Within SevenNet-l3i5 (machine-learned potential), CoPtPdNi (Cmmm) (+0.5% uniaxial strain along [001]) is found to have an energy relative to the unstrained cell of 0.180 meV/atom and a uniaxial stress, positive in tension of 0.850 GPa.

Within PBEsol+D3(BJ)-ATM, cubic thorium(IV) oxide (+2% (001) biaxial strain, out-of-plane dimension fixed) is found to have an energy relative to the unstrained cell of 17.05 meV/atom and a mean in-plane stress, positive in tension of 9.293 GPa.

α-ytterbium(II) hydride (uniaxial strain ∥ [100]: +2%) was studied in PBEsol (remark: 4f levels left out), where its energy relative to the unstrained cell equals 0.873 meV/atom.

Within PBEsol, ordered SrZr0.5Ti0.5O3 (I4/m) ([110] axis strained by -2.25%, remaining dimensions unchanged) is found to have an energy relative to the unstrained cell of 6.745 meV/atom and a uniaxial stress, positive in tension of -7.311 GPa.

Within r2SCAN, NaH (Fm-3m) (+2% biaxial strain in the (001) plane, other dimensions held) is found to have an energy relative to the unstrained cell of 1.075 meV/atom and a mean in-plane stress, positive in tension of 1.121 GPa.

ordered W0.5Mo0.5O3 (P21) (+2% (001) biaxial strain, out-of-plane dimension fixed) was studied in SevenNet-0 (machine-learned potential), where its energy relative to the unstrained cell equals 7.444 meV/atom and its mean in-plane stress, positive in tension equals 4.259 GPa.

ordered MgSe0.25Te0.75 (P3m1) (+1% (0001) biaxial strain) was studied in SevenNet-l3i5 (machine-learned potential), where its energy relative to the unstrained cell equals 1.230 meV/atom and its mean in-plane stress, positive in tension equals 0.597 GPa.

Within PBE, ordered Hg0.5Zn0.5S (P3m1) (uniaxial strain ∥ [0001]: +1.6%) is found to have an energy relative to the unstrained cell of 1.669 meV/atom and a uniaxial stress, positive in tension of 1.463 GPa.

Within GFN1-xTB (tight binding), titanium(IV) oxide (P3121) (-2% (0001) biaxial strain) (remark: doubtful) is found to have an energy relative to the unstrained cell of 2.554 meV/atom and a mean in-plane stress, positive in tension of -1.189 GPa.

zinc blende cadmium monosulfide (F-43m) (uniaxial strain ∥ [001]: +3%) was studied in PBEsol, where its energy relative to the unstrained cell equals 1.860 meV/atom and its uniaxial stress, positive in tension equals 0.909 GPa.

Within PBEsol, hafnium(IV) oxide (P42/nmc) (-1% (110) biaxial strain) (remark: doubtful) is found to have an energy relative to the unstrained cell of 3.455 meV/atom.

Within LDA, Zr3GeO8 (I-42m) (-1.6% biaxial strain in the (001) plane) is found to have an energy relative to the unstrained cell of 9.286 meV/atom and a mean in-plane stress, positive in tension of -8.905 GPa.